Calculated properties

* Ca2SrTe3 (space group Immm), La replacing Sr (LaSr): r2SCAN+rVV10 with HSE06 band edges (remark: further charges may be stable) number of unpaired spins in charge state +1 0.00, number of unpaired spins in charge state 0 1
* Cu4La3P4O2(101) surface (space group I4/mmm), top layer P, then Cu and La: r²SCAN isotropic surface stress f (tensile positive) 0.9 N/m
* Cr3GeN(001) surface (space group P-42_1m), top layer Ge, then 2 Cr and, on the other side, top layer 2 Cr, then 2 N: r²SCAN γ_avg 1.43 J m⁻², mean surface stress (f_xx + f_yy)/2 (tension positive) 2.0 N/m
* low quartz (silica), S replacing O neighboring an interstitial K atom (S(O)–K(i)): HSE06 (remark: the host may rearrange around S_O–K_i(0); the host may rearrange around S_O–K_i(-1)) metastable acceptor ionization energy (0/-) 5.41 eV, metastable E_CBM - E(0/-) 2.38 eV
* C7H9BrCuN (space group C2/c), (110) surface, ending in half a plane of H over H (out of CH), CH (out of C2H), H, H, half a plane of C, C, C (out of C2H), C (out of CH), 3 H, C, half a plane of H and C: r2SCAN+rVV10 isotropic surface stress f (tensile positive) 0.1 N/m
* sigma-phase AlNb2(001) surface, top layer Nb6Al5, then 4 Nb: r²SCAN work function 4.22 eV
* Y4BaSi5O17 (space group P2_1/m), La replacing Ba (LaBa): HSE06 E(+/0) - E_VBM 5.85 eV, donor ionization energy (+/0) 0.80 eV, acceptor ionization energy (0/-) 6.59 eV, E_CBM - E(0/-) 0.05 eV
* BaY2S3 (space group P-3m1), (0001) surface, ending in half a plane of Ba over S: r²SCAN vertical relaxation of surface barium (negative towards the centre of the slab) -0.14 Å
* C12H10Cl3N2Sb (space group P-1), (1-10) surface, ending in H over Cl, from the bulk band edges: r2SCAN+rVV10 VBM depth below vacuum 5.76 eV
* MoO5P(010) surface (space group Cc), top layer 2 O (out of MoO2), then Mo (out of MoO2) and O, from the bulk band edges: HSE06 VBM depth below vacuum 7.60 eV
* 2H-aluminum nitride, interstitial As atom (As(i)): r2SCAN with HSE06 band edges number of unpaired spins in charge state +5 0.00, number of unpaired spins in charge state +3 0.00, number of unpaired spins in charge state +2 1, number of unpaired spins in charge state +1 0.00, number of unpaired spins in charge state 0 1, number of unpaired spins in charge state -1 0.00
* thallium (Tl) (space group P6_3/mmc), (10-11) facet, top layer Tl, then Tl: r²SCAN vertical relaxation of surface thallium (negative towards the centre of the slab) -0.41 Å